First-principles data

When Ba2OsN4 (P21/m) (temperature: 300) is calculated with Boltzmann equation in PET-OMAD, on a structure that the potential relaxed and DFT didn't, the κph at 300 K along the most thermally conductive direction, from the BTE using a machine learning potential (MLP) is 0.76 W/m·K, the phonon thermal conductivity κph in the direction where it is lowest, from the Boltzmann equation with an ML potential at 300 K is 0.61 W/m·K, the MLIP-based Boltzmann-transport lattice thermal conductivity anisotropy (highest/lowest direction) at 300 K is 1.23, the MLIP-BTE average κ_lat at 300 K with no isotope scattering is 0.71 W/m·K, the relative weight of the four-phonon channel in the scattering of phonons that carry heat, from MLIP-based Boltzmann transport at 300 K is 20 % and the MFP below which phonons contribute 50% of κ_lat at 300 K (ML potential, BTE) is 4.1 nm.